Task: estimate the r2SCAN on r2SCAN+rVV10 geometries result for a freestanding HfO2 membrane with (111) faces and 6 cation layers, derived from the monoclinic P21/c polymorph (2 Hf of the second cation layer replaced by Gd, with 1 O vacancy, per 49 Å² cell, no adsorbates) (remark: not checked against measurements).
Answer: solution energy (taking up bixbyite Gd2O3 and giving off monoclinic HfO2) 0.132 eV per Gd and change on doping in the vacuum-level step (face near the dopants minus far face) -0.83 eV